First-principles data

La<sub>8</sub>Ag<sub>2</sub>Al in No. 12, (110) facet, film thickness 4.9 Å by hybrid DFT (HSE06) → E<sub>vac</sub> − E<sub>F</sub> 2.82 eV